Simulation summary

HSE predicts that the Ga-F pair (Ga_In–Fᵢ) in c-In₂O₃ (charge 0, spin 1/2, on the In site with 6 O at a mean 2.18 Å, about C1 symmetry, nucleus: In with 6 O at 2.13 to 2.24 Å, 3.47 Å from the atom with the most spin) (remark: the isotropic part lacks core polarization) has a smallest-magnitude principal value of the ¹¹⁵In hyperfine tensor of -16.4 MHz, an intermediate-magnitude principal value of the ¹¹⁵In hyperfine tensor of -17.2 MHz and a largest-magnitude principal value of the ¹¹⁵In hyperfine tensor of -18.4 MHz.
HSE gives the F-In pair (F_O–In_Sn) in rutile SnO₂ (charge +1, spin 1/2, about Cs symmetry, nucleus: In with 5 O at 2.06 to 2.29 Å and 1 F at 2.32 Å, part of the defect, 2.29 Å from the atom with the most spin) (remark: the isotropic part lacks core polarization) a smallest-magnitude principal value of the ¹¹⁵In hyperfine tensor of -48.7 MHz, an intermediate-magnitude principal value of the ¹¹⁵In hyperfine tensor of -50.8 MHz and a largest-magnitude principal value of the ¹¹⁵In hyperfine tensor of -55.5 MHz.
HSE predicts that C on O's site next to In on Hf's site in monoclinic HfO2 (P21/c) (charge 0, spin 1/2, on the O site with 3 Hf at a mean 2.08 Å, about C1 symmetry, nucleus: In with 5 O at 2.05 to 2.42 Å and 1 C at 2.10 Å, part of the defect, 2.1 Å from the atom with the most spin) (remark: the isotropic part lacks core polarization) has a smallest-magnitude principal value of the ¹¹⁵In hyperfine tensor of -347 MHz, an intermediate-magnitude principal value of the ¹¹⁵In hyperfine tensor of -365 MHz and a largest-magnitude principal value of the ¹¹⁵In hyperfine tensor of -371 MHz.
HSE gives the P-P pair (P_In–P_In) in zinc-blende InP (charge +1, spin 1/2, about C1 symmetry, nucleus: In with 4 P at 2.54 to 2.59 Å, 6.42 Å from the atom with the most spin) (remark: this charge is never the stable one; the isotropic part lacks core polarization) a smallest-magnitude principal value of the ¹¹⁵In hyperfine tensor of 169 MHz, an intermediate-magnitude principal value of the ¹¹⁵In hyperfine tensor of 172 MHz and a largest-magnitude principal value of the ¹¹⁵In hyperfine tensor of 197 MHz.